Simulation summary

compound; case; method; remark; result
reaction Ru(dmbd)(CO)3* → Ru(CH3C(CH2)C(CH2)CH2)(CO)3* + H* on Al-terminated RuAl(100) precovered with 14.9 Al per nm²; 1.61 nm² cell, dmbd: 2,3-dimethylbutadiene; harmonic transition-state theory on RPBE//rev-vdW-DF2; "the barrier may be far too high, as the path may not begin at the reactant's lowest pose; the layer is metastable; DFT didn't follow the whole path; may be too fast, as any rise to the separated fragments isn't counted"; log10 of the reaction probability per collision from the gas (300 °C) -26.3
CH3OH* → CH2OH* + H* on Ir(211) precovered with 12.8 F/nm²; simulation cell of 1.09 nm² in the surface plane; harmonic transition-state theory on rev-vdW-DF2; "this method missed its lab check on clean surfaces' barriers; any barrier to entering the layer is left out"; log10 of the reaction probability per collision from the gas (300 °C, if the layer doesn't block it) 0.0
chd(ads) → cyclo[CH2CHCHCHCHCH](ads) + H(ads) on I-precovered Mo(110) (5.3 I per nm²); 1.12 nm² cell, chd: 1,3-cyclohexadiene; harmonic transition-state theory on rev-vdW-DF2; "this method missed its lab check on clean surfaces' barriers; the layer rearranges into a higher form than its reference, and a lower one may exist; any barrier to entering the layer is left out; may be too fast, as any rise to the separated fragments isn't counted"; log10 of the reaction probability per collision from the gas (300 °C, if the layer doesn't block it) -2.4
RhF6* → RhF5* + F* on Rh(111) precovered with 9.9 Si/nm²; simulation cell of 1.01 nm² in the surface plane; harmonic transition-state theory on optB88-vdW//rev-vdW-DF2; "the same calculation in rev-vdW-DF2 missed its lab check on clean surfaces' barriers; may be too fast, as any rise to the separated fragments isn't counted; further bonds break past the saddle"; log10 of the reaction probability per collision from the gas (300 °C) 0.0